Simulation summary

Q: What does rev-vdW-DF2 give for CHCHCHCO adsorbed on Rh(211)?
A: The shortest bond from adsorbate C to surface Rh is 1.97 Å, the shortest bond from adsorbate O to surface Rh is 2.15 Å, the C-H bond length within the adsorbate is 1.10 Å, the longest C-C bond length within the adsorbate is 1.47 Å and the C-O bond length within the adsorbate is 1.26 Å.